* amorphous SiO2 surface bearing 4.1 OH groups per nm², tricarbonyl(1,3-cyclohexadiene)ruthenium adsorbed on a full inhibitor layer of (dimethylamino)trimethylsilane (bound by SiMe3(NMe2) + H* → SiC3H9* + C2H7N; 2.8 per nm²), A = 1.45 nm², P = 10 Pa: transition-state theory on ωB97M-V//r²SCAN+rVV10 (remark: not checked against measurements; one patch of a glass that a learned potential made; the slab has a lower form; with estimated vibrations) log10 of the equilibrium fractional coverage by the intact molecule at 250 °C, ignoring reactions -8.8
* amorphous Ta2O5 with 4.7 OH per nm², dimethylbis(methylcyclopentadienyl)hafnium adsorbed, 1.27 nm² cell, gas at 10 Pa: transition-state theory on r²SCAN+rVV10 (remark: not checked against measurements; one patch of a glass that a learned potential made; the slab has a lower form) log10 of the equilibrium fractional coverage by the intact molecule at 250 °C, ignoring reactions -1.6
* clean Mo(110) surface, HfCl4 adsorbed on a full inhibitor layer of ethanol (bound by EtOH → C2H5O* + ½ H2; 5.9 per nm²), A = 1.54 nm², P = 10 Pa: transition-state theory on optB88-vdW//r²SCAN+rVV10 (remark: not checked against measurements; with estimated vibrations) log10 of the equilibrium fractional coverage by the intact molecule at 250 °C, ignoring reactions -7.8
* hydroxylated (-111) surface of monoclinic ZrO2, with 4.5 bridging OH groups per nm², HfCl4 adsorbed on a full inhibitor layer of butanethiol (bound by BuSH + OH* → C4H9S* + H2O; 3.0 per nm²), less one molecule per cell,, A = 1.33 nm², P = 10 Pa: transition-state theory on rev-vdW-DF2//r²SCAN+rVV10 (remark: not checked against measurements; with estimated vibrations) log10 of the equilibrium fractional coverage by the intact molecule at 250 °C, ignoring reactions 0.0
* a-Si3N4 with an areal density of 4.3 per nm² for NH2 and 4.3 per nm² for NH, MoOF4 adsorbed on a full inhibitor layer of acetic acid (bound by AcOH + NH2* → C2H3O2* + NH3; 4.3 per nm²), A = 1.16 nm², P = 10 Pa: transition-state theory on optB88-vdW//r²SCAN+rVV10 (remark: not checked against measurements; one patch of a glass that a learned potential made; the slab has a lower form; with estimated vibrations) log10 of the equilibrium fractional coverage by the intact molecule at 400 °C, ignoring reactions -2.8
* amorphous HfO2 surface bearing 6.7 OH groups per nm², tetrakis(dimethylamido)hafnium adsorbed on a full inhibitor layer of butylphosphonic acid (bound by BuPO3H2 + OH* → PC4H10O3* + H2O; 3.3 per nm²), less one molecule per cell,, A = 1.19 nm², P = 10 Pa: transition-state theory on ωB97M-V//r²SCAN+rVV10 (remark: not checked against measurements; one patch of a glass that a learned potential made; with estimated vibrations) log10 of the equilibrium fractional coverage by the intact molecule at 250 °C, ignoring reactions -4.7
* clean Ru(10-10) surface, MoO2Cl2 adsorbed, A = 0.92 nm², P = 10 Pa: transition-state theory on r²SCAN+rVV10 (remark: r2SCAN+rVV10's magnetism here may be an artefact) log10 of the equilibrium fractional coverage by the intact molecule at 250 °C, ignoring reactions 0.0
* amorphous Al2O3 with 7.2 OH per nm², MoO2Cl2 adsorbed on a full inhibitor layer of methanesulfonic acid (bound by MeSO3H + OH* → CH3SO3* + H2O; 3.6 per nm²), less one molecule per cell,, 1.11 nm² cell, gas at 10 Pa: transition-state theory on ωB97M-V//r²SCAN+rVV10 (remark: not checked against measurements; one patch of a glass that a learned potential made; the slab has a lower form; with estimated vibrations) log10 of the equilibrium fractional coverage by the intact molecule at 400 °C, ignoring reactions -4.3
* amorphous WO3 with 4.1 OH/nm² (model of the native oxide on W), Mo(C6H6)2 adsorbed, A = 1.46 nm², P = 10 Pa: transition-state theory on r²SCAN+rVV10 (remark: not checked against measurements; a structure isn't fully relaxed; an electron probably moves on adsorption; may be too low, as electrons probably enter the slab's coarsely sampled conduction band; one patch of a glass that a learned potential made; the adsorbed molecule is an ion) log10 of the equilibrium fractional coverage by the intact molecule at 250 °C, ignoring reactions -0.1
* bare Cu(111), Co(CO)3(NO) adsorbed, 0.88 nm² cell, gas at 10 Pa: transition-state theory on r²SCAN+rVV10 log10 of the equilibrium fractional coverage by the intact molecule at 250 °C, ignoring reactions -3.7
* TiN (100), bare, bis(cyclopentadienyl)dihydridomolybdenum adsorbed on a full inhibitor layer of acetic acid (bound by AcOH → C2H3O2* + ½ H2; 5.6 per nm²), less one molecule per cell,, A = 1.78 nm², P = 10 Pa: transition-state theory on r²SCAN+rVV10 (remark: not checked against measurements; with estimated vibrations) log10 of the equilibrium fractional coverage by the intact molecule at 250 °C, ignoring reactions -2.4
* bare W(110), HfI4 adsorbed on a full inhibitor layer of bis(dimethylamino)dimethylsilane (bound by SiMe2(NMe2)2 → SiC4H12N* + C2H6N*; 1.3 per nm²), less one molecule per cell,, 1.48 nm² cell, gas at 10 Pa: transition-state theory on rev-vdW-DF2//r²SCAN+rVV10 (remark: not checked against measurements; with estimated vibrations) log10 of the equilibrium fractional coverage by the intact molecule at 250 °C, ignoring reactions 0.0
* amorphous TiO2 surface bearing 4.1 OH groups per nm², MoO2Cl2 adsorbed on a full inhibitor layer of acetic acid (bound by AcOH + OH* → C2H3O2* + H2O; 4.1 per nm²), less one molecule per cell,, A = 1.46 nm², P = 10 Pa: transition-state theory on HSE06-D3(BJ)//r²SCAN+rVV10 (remark: not checked against measurements; one patch of a glass that a learned potential made; with estimated vibrations) log10 of the equilibrium fractional coverage by the intact molecule at 400 °C, ignoring reactions -5.0